Simulation summary

Pd in place of one Cu atom 1.8 Å below the Cu(100) surface by BEEF-vdW on rescaled rev-vdW-DF2 geometries (remark: the same calculation in rev-vdW-DF2 missed its lab check on pure metals) => formation energy of substitutional Pd on the Cu site (referenced to the elemental solids) -0.37 eV, segregation energy E_seg with respect to the same type of site at a depth of 5.4 Å (negative if this site is favoured) 0.04 eV
Pd in place of one Ni atom 0.2 Å below the Al/Ni-terminated NiAl(110) surface by rev-vdW-DF2 (remark: this method missed its lab check on pure metals) => incorporation energy of Pd in place of Ni with respect to crystalline Pd and ferromagnetic crystalline Ni -0.70 eV, segregation energy E_seg with respect to the same type of site at a depth of 4.2 Å (negative if this site is favoured) -0.52 eV
one magnesium atom incorporated on the titanium sublattice of TiSi at 5.1 Å below the Si/Ti-terminated (210) face, a > c > b by BEEF-vdW on rescaled rev-vdW-DF2 geometries (remark: the same calculation in rev-vdW-DF2 missed its lab check on pure metals) => formation energy of substitutional Mg on the Ti site (referenced to the elemental solids) 2.35 eV
one Sc solute atom at a substitutional site 2.0 Å under the FM Ni(111) surface by BEEF-vdW on rescaled rev-vdW-DF2 geometries (remark: the same calculation in rev-vdW-DF2 missed its lab check on pure metals) => incorporation energy of Sc in place of Ni with respect to crystalline Sc and ferromagnetic crystalline Ni -1.28 eV, segregation energy E_seg with respect to the same type of site at a depth of 4.0 Å (negative if this site is favoured) -0.26 eV
substitutional Mg on the Ti site 1.3 Å below the Si-terminated C49-TiSi2(021) surface, a < c < b, Mg relaxes away from the substitutional site by BEEF-vdW on rescaled rev-vdW-DF2 geometries (remark: the same calculation in rev-vdW-DF2 missed its lab check on pure metals; the real surface would probably be partly covered by its own adatoms) => formation energy of substitutional Mg on the Ti site (referenced to the elemental solids) 1.85 eV, segregation energy E_seg with respect to the same type of site at a depth of 4.5 Å (negative if this site is favoured) -1.08 eV
Pd in place of one Rh atom in the top plane of the Rh(111) surface by rev-vdW-DF2 (remark: this method missed its lab check on pure metals) => formation energy of substitutional Pd on the Rh site (referenced to the elemental solids) -0.18 eV, segregation energy E_seg with respect to the same type of site at a depth of 4.3 Å (negative if this site is favoured) -0.48 eV
H in place of one W atom 3.1 Å below the W(100) surface, H sits at the side of the vacancy, whose formation is included by r2SCAN+rVV10 on rescaled rev-vdW-DF2 geometries (remark: the same calculation in rev-vdW-DF2 missed its lab check on pure metals) => E_sub(H_W), references ½ H2 gas and solid W 3.15 eV, segregation energy E_seg with respect to the same type of site at a depth of 4.6 Å (negative if this site is favoured) -0.48 eV
one palladium atom incorporated on the silicon sublattice of NiSi at 5.0 Å below the Ni/Si-terminated (010) face, c > a > b cell setting by r2SCAN+rVV10 on rescaled rev-vdW-DF2 geometries (remark: the same calculation in rev-vdW-DF2 missed its lab check on pure metals) => formation energy of substitutional Pd on the Si site (referenced to the elemental solids) 1.57 eV
substitutional Sc at a top-layer Si site of the Si-terminated tetragonal WSi2(112) surface by BEEF-vdW on rescaled rev-vdW-DF2 geometries (remark: the same calculation in rev-vdW-DF2 missed its lab check on pure metals) => formation energy of substitutional Sc on the Si site (referenced to the elemental solids) -1.08 eV, segregation energy E_seg with respect to the same type of site at a depth of 4.4 Å (negative if this site is favoured) -2.15 eV
Zr in place of one Si atom 4.2 Å below the Si-terminated MnP-type RhSi(011) surface, axes b < a < c by r2SCAN+rVV10 on rescaled rev-vdW-DF2 geometries (remark: the same calculation in rev-vdW-DF2 missed its lab check on pure metals; a whole plane shifted sideways, so it may depend on the slab's size) => formation energy of substitutional Zr on the Si site (referenced to the elemental solids) 1.43 eV
single rhodium atom substituted into the tantalum lattice 2.2 Å beneath the (110) face by rev-vdW-DF2 (remark: this method missed its lab check on pure metals) => formation energy of substitutional Rh on the Ta site (referenced to the elemental solids) -0.89 eV, segregation energy E_seg with respect to the same type of site at a depth of 4.6 Å (negative if this site is favoured) 0.48 eV
Na_Ru substitutional defect in amorphous Ru46W28N26, mean across local environments, one per site by PBEsol on r2SCAN geometries (remark: not checked against measurements; a learned potential made the glass; the glass settled further at some sites; only 2 sites gave a value) => substitutional energy with respect to bulk sodium and bulk ruthenium 1.69 eV
Nb in place of one Pd atom 4.5 Å below the Pd(111) surface by BEEF-vdW on rescaled rev-vdW-DF2 geometries (remark: the same calculation in rev-vdW-DF2 missed its lab check on pure metals) => formation energy of substitutional Nb on the Pd site (referenced to the elemental solids) -2.67 eV
substitutional H atom in the top layer of Mo(100), H at the vacancy edge, cost of creating the vacancy included by r2SCAN+rVV10 on rescaled rev-vdW-DF2 geometries (remark: the same calculation in rev-vdW-DF2 missed its lab check on pure metals; metastable, as the impurity lies lower away from the site) => E_sub(H_Mo), references ½ H2 gas and solid Mo -0.10 eV, segregation energy E_seg with respect to the same type of site at a depth of 4.6 Å (negative if this site is favoured) -3.22 eV
hafnium replacing one molybdenum atom 0.1 Å below the tetragonal MoSi2(110) surface terminated by molybdenum and silicon by rev-vdW-DF2 (remark: this method missed its lab check on pure metals) => formation energy of substitutional Hf on the Mo site (referenced to the elemental solids) -0.25 eV, segregation energy E_seg with respect to the same type of site at a depth of 4.6 Å (negative if this site is favoured) -1.17 eV
single Rh_Si defect 5.1 Å beneath the Si-terminated PtSi(011) surface, c > a > b cell setting by rev-vdW-DF2 (remark: this method missed its lab check on pure metals) => formation energy of substitutional Rh on the Si site (referenced to the elemental solids) 1.63 eV
P_Cu substitutional defect in amorphous Cu50Zr50, mean across local environments, one per site by PBEsol on r2SCAN geometries (remark: not checked against measurements; a learned potential made the glass) => substitutional energy with respect to bulk phosphorus and bulk copper -2.48 eV
single titanium atom substituted into the ruthenium lattice 2.3 Å beneath the (10-11) face by rev-vdW-DF2 (remark: this method missed its lab check on pure metals) => formation energy of substitutional Ti on the Ru site (referenced to the elemental solids) -1.37 eV, segregation energy E_seg with respect to the same type of site at a depth of 4.4 Å (negative if this site is favoured) -0.27 eV
single Ni-for-Ta substitution 3.3 Å deep in the N-terminated ε-TaN(10-11) slab by r2SCAN+rVV10 on rescaled rev-vdW-DF2 geometries (remark: the same calculation in rev-vdW-DF2 missed its lab check on pure metals) => E_f(Ni_Ta) referenced to solid Ta and FM bulk Ni 3.40 eV
one iridium atom incorporated on the titanium sublattice of Ti5Si3 at 3.8 Å below the Si/Ti-terminated (0001) face by r2SCAN+rVV10 on rescaled rev-vdW-DF2 geometries (remark: the same calculation in rev-vdW-DF2 missed its lab check on pure metals; the slab may have a lower magnetic state) => formation energy of substitutional Ir on the Ti site (referenced to the elemental solids) -0.27 eV
Li_Mo substitutional defect in amorphous Mo2C, mean across local environments, one per site by PBEsol on r2SCAN geometries (remark: not checked against measurements; a learned potential made the glass) => substitutional energy with respect to bulk lithium and bulk molybdenum 0.61 eV
Ta_Ni substitutional defect in amorphous Ni50Zr50, mean across local environments, one per site by RPBE on r2SCAN geometries (remark: not checked against measurements; a learned potential made the glass; only 2 sites gave a value) => substitutional energy with respect to bulk tantalum and bulk nickel 1.82 eV
Ti_W substitutional defect in amorphous Ru46W28N26, mean across local environments, one per site by r²SCAN (remark: not checked against measurements; a learned potential made the glass; only 2 sites gave a value) => substitutional energy with respect to bulk titanium and bulk tungsten -2.07 eV
Sc in place of one Al atom 2.3 Å below the Al-terminated θ-CuAl2(001) surface by RPBE on rescaled rev-vdW-DF2 geometries (remark: the same calculation in rev-vdW-DF2 missed its lab check on pure metals) => formation energy of substitutional Sc on the Al site (referenced to the elemental solids) -0.49 eV, segregation energy E_seg with respect to the same type of site at a depth of 4.7 Å (negative if this site is favoured) 0.24 eV